Task: estimate the r2SCAN result for In3S2Sc2Te4Y (space group C2) (remark: doubtful: the cell and its end members may not have kept one structure).
Answer: mixing energy relative to YSc2In3Te6 and YSc2In3S6 in the C2/m structure 9.519 meV/atom